Nb on Zr's site in monoclinic ZrO2 [P21/c] (net spin 1 μB at charge 0 and 2 μB at charge -1) was studied in HSE06 (remark: such energies were too low in their lab check), where its vertical photoionisation energy for electron release from charge state -1 equals 1.71 eV. Within HISS, the point defect Cu_La in hexagonal La2O3 [P-3m1, trigonal] (N↑ − N↓ equivalent to 2 μB at q = +2 and 1 μB at q = +1) (remark: it has rearranged away from the named sites; the same atoms are lower as another defect; the host also self-traps holes; such values missed their lab check) is found to have a vertical hole photoionization energy of the defect in charge state +2 of 2.31 eV. Within r²SCAN, the point defect Pt_Zn in wurtzite ZnO [P63mc, hexagonal] (N↑ − N↓ equivalent to 1 μB at q = +1 and 0 μB at q = 0) (remark: the spin is unsure; such energies were too low in their lab check) is found to have a vertical photoionisation energy for electron release from charge state 0 of 1.13 eV and a vertical luminescence energy for valence-band hole capture, initial defect charge 0 of 0.13 eV. F on O's site in wurtzite BeO [P63mc] (net spin 0 μB at charge -1 and 1 μB at charge -2) was studied in HSE06 (remark: one charge is never the lowest (negative U); such energies were too low in their lab check), where its vertical photoionisation energy for electron release from charge state -2 equals 2.11 eV and its vertical luminescence energy for valence-band hole capture, initial defect charge -2 equals 7.46 eV. Al_Hf–Al_Hf in monoclinic HfO2 [P21/c, monoclinic] (total spin moment of 1 μB in the -1 charge state and 0 μB in the -2 charge state, with a metastable structure in the -2 charge state) was studied in r²SCAN (remark: one charge is never the lowest (negative U); the host also self-traps holes; such energies were too low in their lab check), where its vertical hole photoionization energy of the defect in charge state -1 equals 2.23 eV. Li_Ga–F_i in wurtzite GaN (N↑ − N↓ equivalent to 0 μB at q = -1 and 1 μB at q = -2) was studied in HSE06 (remark: a lower electronic state was found; such energies were too low in their lab check), where its vertical photoionisation energy for electron release from charge state -2 equals 3.18 eV. Bi_Si–C_Si in Si-I (N↑ − N↓ equivalent to 1 μB at q = 0 and 0 μB at q = -1) was studied in r²SCAN (remark: such energies were too low in their lab check), where its vertical photoionisation energy for electron release from charge state -1 equals 0.15 eV and its vertical luminescence energy for valence-band hole capture, initial defect charge -1 equals 0.62 eV. Within HISS, the point defect K_Ga in beta-Ga2O3 [C2/m, monoclinic] (at the Ga site with 4 O neighbors (average distance 1.84 Å), spin moment 4 μB in the +2 charge state and 3 μB in the +1 charge state, with the +1 charge state in a metastable structure) (remark: the same atoms are lower as another defect; the spin is unsure; the host also self-traps holes; such values missed their lab check) is found to have a vertical hole photoionization energy of the defect in charge state +2 of 2.30 eV. Hf_In–W_In in InGaZnO4 [P2/m, monoclinic] (ordered cations, on the In site with 6 O neighbours (mean 2.19 Å) and the In site with 6 O neighbours (mean 2.19 Å), spin 1 μB at q = +3 and 2 μB at q = +2, metastable configuration at q = +3) was studied in r²SCAN (remark: the pair isn't bound at some charges; such energies were too low in their lab check), where its vertical photoionisation energy for electron release from charge state +2 equals 1.16 eV and its vertical luminescence energy for valence-band hole capture, initial defect charge +2 equals 0.63 eV. Si on Al's site in α-Al2O3 [R-3c] (net spin 0 μB at charge -1 and 1 μB at charge -2) was studied in HISS (remark: it has rearranged away from the named sites; such values missed their lab check), where its vertical photoionisation energy for electron release from charge state -2 equals 3.49 eV and its vertical luminescence energy for valence-band hole capture, initial defect charge -2 equals 5.96 eV. A vanadium-for-boron substitution in zincblende BAs (total spin moment of 2 μB in the 0 charge state and 3 μB in the -1 charge state, with a metastable structure in the -1 charge state) was studied in r²SCAN (remark: one charge would lose its carrier to a band; such energies were too low in their lab check), where its vertical photoionisation energy for electron release from charge state -1 equals 0.15 eV and its vertical luminescence energy for valence-band hole capture, initial defect charge -1 equals 1.23 eV. F on O's site next to interstitial H in HfZrO4 [Pc] (on the O site with 1 Hf + 2 Zr neighbours at a mean 2.11 Å, net spin 0 μB at charge 0 and 1 μB at charge -1) was studied in HSE06 (remark: one charge is never the lowest (negative U); such energies were too low in their lab check), where its vertical photoionisation energy for electron release from charge state -1 equals 1.32 eV. Within HISS, P on Si's site in Si2N2O [Cmc21] (net spin 0 μB at charge +1 and 1 μB at charge 0) (remark: one charge is never the lowest (negative U); such values missed their lab check) is found to have a vertical photoionisation energy for electron release from charge state 0 of 4.33 eV and a vertical luminescence energy for valence-band hole capture, initial defect charge 0 of 3.10 eV. Within DD-r2SCAN, Sb on Y's site in cubic Y2O3 [Ia-3] (on the Y site with 6 O neighbours at a mean 2.28 Å, net spin 1 μB at charge -3 and 0 μB at charge -4) (remark: it has rearranged away from the named sites; one charge is never the lowest (negative U); the same atoms are lower as another defect; such values missed their lab check) is found to have a vertical photoionisation energy for electron release from charge state -4 of 2.05 eV.